Computed values

* monoclinic Pt2VMoSe8 (P2), two-dimensional crystal, 2 layers thick: r²SCAN+rVV10 largest spin moment on one atom 0.630 μB